Computed values

Q: What does PET-MAD-S 1.6 (machine-learned potential) give for La2PdZn (P21/m) (remark: doubtful: it relaxed to a cell whose proportions differ from the given one's by over 8%; without LO-TO splitting)?
A: The highest-frequency Γ mode without LO–TO splitting is 141 cm⁻¹.